formula  symmetry  case  functional  static dielectric constant
trigonal SrMg5P4  P-3m1  -  PBEsol  17.8
tetragonal Sr3Ga2O6  I4/mmm  -  PBEsol  17.4
monoclinic LiLa2NbO6  P2_1/c  biaxially strained by +1% in the (001) plane  PBEsol  36.0
tetragonal LiInO2 (lithium indium oxide)  I-42d  -  PBEsol  8.4